DFT results

low-density a-InGaZnO4 (4.75 g/cm³) with interstitial H, charge state -1, H forms a hydroxyl on an O with one Ga (1.85 Å) and two In neighbours (2.40, 2.46 Å), nearest other O 1.58 Å from H / DFT-r2SCAN (remark: a learned potential made the glass; this method's wavenumbers just missed their lab check) / harmonic O-H stretching frequency: 2815 cm^-1 / O–H bond length: 1.009 Å / QTAIM charge of H: 0.62 e